First-principles data

When ScZrLa₂Ge₂ [Immm, #71] (2 GPa) is calculated with HSE06, the calculated band-gap energy is 0.00 eV.
When Cu₄AuZr [F4̄3m, #216] (ε_biax = +1.6% in the (111) plane, all other strains zero) is calculated with r²SCAN+SOC, the calculated band-gap energy is 0.00 eV.